r²SCAN+rVV10 run on Ba3N (space group #193) finished: formation energy per atom = -0.48 eV atom⁻¹